ZnHg2SSe2 (P3m1) was studied in r²SCAN+rVV10+SOC, where its mean atomic volume equals 25.4 Å³/atom. Within r2SCAN meta-GGA, calcium manganese chromium selenide (CaMnCr4Se8) (F-43m) (-1% axial strain in the [111] direction) is found to have a mean atomic volume of 22.9 Å³/atom. HgGa4P4Te (R3m) (-2.4% biaxial strain in the (0001) plane) was studied in DFT (PBEsol), where its mean atomic volume equals 21.7 Å³/atom. intermetallic LaPtNiZn (R3m) was studied in DFT-LDA, where its mean atomic volume equals 18.5 Å³/atom. Within DFT (PBEsol), silver mercury indium sulfide (AgHg2InS4) (I-42m) is found to have a mean atomic volume of 24.6 Å³/atom. Nb2Pt (I4/mcm) was studied in TM, where its mean atomic volume equals 17.5 Å³/atom. Within PET-OMat-S (machine-learned potential), intermetallic BaYCa2Pt (P4/mmm) is found to have a mean atomic volume of 37.3 Å³/atom. manganese tin telluride (Mn2SnTe4) (Cmmm) was studied in DFT-LDA (remark: not the ground state), where its mean atomic volume equals 25.5 Å³/atom.